Computed values

## ordered Hf0.5Zr0.5S2 (space group I-4m2)
DFT (PBE) results
compression modulus: 54 GPa

## Zr2TiSiO8 (space group Cmmm)
DFT (PBE) results
compression modulus: 216 GPa

## TlBr (space group Fm-3m), on the lattice of TlI
rSCAN results
compression modulus: 8 GPa
lab value: unstrained TlBr (Pm-3m): bulk modulus = 22.5 GPa (single crystal, 293 K, from single-crystal elastic constants)

## HgCdSnSe2S2 (space group C2)
PET-OMAD-S (machine-learned potential) results
compression modulus: 26 GPa

## BiTaS2 (space group R-3m)
PET-OMAD-S (machine-learned potential) results
compression modulus: 95 GPa

## Ni4CdGe (space group P-6m2)
PET-OMat-S (machine-learned potential) results
compression modulus: 153 GPa

## Hf2Mo3N5 (space group I4/mmm)
MACE-MPA-0 (machine-learned potential) results
compression modulus: 293 GPa

## Co4HfTiSi4 (space group Cmmm)
PET-OMat-S (machine-learned potential) results
compression modulus: 180 GPa

## LiRuP (space group P-62m)
PET-OMat-S (machine-learned potential) results
compression modulus: 135 GPa

## half-Heusler HfPdSn (space group F-43m)
PET-MAD-S 1.6 (machine-learned potential) results
compression modulus: 124 GPa

## PdNiGeSi (space group P4mm)
SevenNet-0 (machine-learned potential) results
compression modulus: 149 GPa

## Ni5Au2 (space group C2/m)
MACE-MPA-0 (machine-learned potential) results
compression modulus: 164 GPa